Yb2CN2O2 [P-3m1, no. 164], Se incorporated on the N sublattice, 1 in 8 by DFT-PBEsol -> N(E) within ~0.4 eV of EF 3.544 states/eV per atom
Al6Ti [C2/m, no. 12] by DFT-PBEsol -> N(E) within ~0.2 eV of EF 0.681 states/eV per atom